Calculated properties

Calculations on NaVO2 (R-3m) with GGA-PBEsol (remark: not the ground state) yield a DOS within ~0.2 eV of E_F of 0.762 states/eV per atom and a Fermi velocity averaged over the Fermi surface of 0.928 10⁵ m/s.
With GGA-PBE, we obtain for FeB-type titanium monosilicide (Pnma) (under uniaxial strain of -1% in the [100] direction) a DOS within ~0.2 eV of E_F of 0.309 states/eV per atom, a strain-induced change in total energy of 0.803 meV per atom and a σ_uniaxial (tensile > 0) of -1.717 GPa.
Calculations on Mn₂VTiB₂ (Fmm2) ([010]–[100] shear strain: +3%) with GGA-PBEsol yield a DOS within ~0.2 eV of E_F of 0.844 states/eV per atom, a spin polarisation in the vicinity of the Fermi level of 9.15 %, a maximum site-projected spin moment of 0.324 μ_B, a strain-induced change in total energy of 6.425 meV per atom and a shear stress σ_s of 7.062 GPa.
With SCAN, we obtain for RuZrSr₂O₆ (P4/mmm) (under 2 GPa) a DOS within ~0.2 eV of E_F of 0.478 states/eV per atom and a maximum site-projected spin moment of 0.000 μ_B.
With MS2, we obtain for NbVBa₂O₆ (P4/mmm) (under uniaxial strain of +1.5% in the [001] direction, other dimensions fixed) (remark: doubtful: the differences between the cells may be largely numerical noise or rounding) a DOS within ~0.2 eV of E_F of 0.228 states/eV per atom.
With TPSS, we obtain for Nb₂CAs MAX phase (P6₃/mmc) (+1.5% isotropic strain within the (0001) plane) a DOS within ~0.2 eV of E_F of 0.330 states/eV per atom.
With GGA-PBEsol, we obtain for Ti2NbVN4 (C2/m) a DOS within ~0.2 eV of E_F of 0.477 states/eV per atom.
With GGA-PBE, we obtain for Sn₄NbSc (F222) (+2% isotropic strain within the (010) plane) a DOS within ~0.2 eV of E_F of 0.492 states/eV per atom, a strain-induced change in total energy of 12.04 meV per atom and a direction-averaged in-plane stress σ_ip (positive for tension) of 4.173 GPa.
Calculations on ScN (scandium(III) nitride) (Fm3̄m) (under uniaxial strain of -1% in the [111] direction) with GGA-PBE yield a DOS within ~0.2 eV of E_F of 0.027 states/eV per atom.
Calculations on gamma''-iron mononitride (under uniaxial strain of +1.6% in the [110] direction, other dimensions fixed) with optB88-vdW yield a DOS within ~0.2 eV of E_F of 0.632 states/eV per atom, a Fermi velocity averaged over the Fermi surface of 3.702 10⁵ m/s, a strain-induced change in total energy of 2.983 meV per atom and a σ_uniaxial (tensile > 0) of 6.199 GPa.
Calculations on Ga (elemental gallium) (Cmce) (+0.5% isotropic strain within the (100) plane) with GGA-PBE yield a DOS within ~0.2 eV of E_F of 0.226 states/eV per atom and a Fermi velocity averaged over the Fermi surface of 7.542 10⁵ m/s.
With GGA-PBEsol, we obtain for TaBaO₃ (Pm3̄m) a DOS within ~0.2 eV of E_F of 0.226 states/eV per atom, a Hill shear modulus of 103.5 GPa, a polycrystalline Young's modulus (Hill) of 263.5 GPa, an elastic stiffness constant C11 of 376.0 GPa, an elastic stiffness constant C12 of 103.1 GPa and an elastic stiffness constant C44 of 85.85 GPa.
With DFT-LDA, we obtain for MoTiN (I4₁md) ((001) in-plane biaxial strain of +1.6%, no out-of-plane cell relaxation) a DOS within ~0.2 eV of E_F of 0.942 states/eV per atom.
With TPSS, we obtain for tetragonal tin(II) oxide (-1.5% isotropic strain within the (001) plane) a DOS within ~0.2 eV of E_F of 0.056 states/eV per atom.
With GGA-PBE, we obtain for Ni₃PdFe₂Mn₂ (Pmmm) (under uniaxial strain of +1.5% in the [010] direction) a DOS within ~0.2 eV of E_F of 1.059 states/eV per atom, a spin polarisation in the vicinity of the Fermi level of -54.24 %, a maximum site-projected spin moment of 3.392 μ_B, a strain-induced change in total energy of 0.848 meV per atom and a σ_uniaxial (tensile > 0) of 1.615 GPa.
With DFT-LDA, we obtain for NbW₂TiC₄ (Pmm2) a DOS within ~0.2 eV of E_F of 0.637 states/eV per atom.